Formula  Space group  Method  Remark  Result
CaMgCu2As2  #164  HSE06, on r2SCAN's cells  -  HSE06 gap's slope with pressure 1.7 meV per GPa; HSE06 gap's slope with the logarithm of the volume -0.12 eV
Cs2ErInBr6  #15  HSE06, on r2SCAN+rVV10's cells  4f levels left out  HSE06 gap's slope with pressure -148.2 meV per GPa; slope of the HSE06 band gap with the logarithm of the volume 2.38 eV